First-principles data

Within r²SCAN+rVV10, the band of the antisymmetric C-H stretch of CH3 bonded to N (the lower in wavenumber of 2 such; 3 modes per cell) at the reacting site after the step Zn-O-H* + Hf(NMe2)4 → Zn-O-Hf(NMe2)3* + HNMe2 (earlier: ZnMe2 binds at O-H and loses Me as CH4, then H2O replaces the grafted group's Me with OH, releasing CH4) on α-cristobalite SiO2(101) with 4.9 single silanols per nm² (1.6 nm² cell) (remark: not checked against measurements; the product may have lower forms) is found to have an infrared intensity per cell for polarization perpendicular to the surface of 17 km/mol.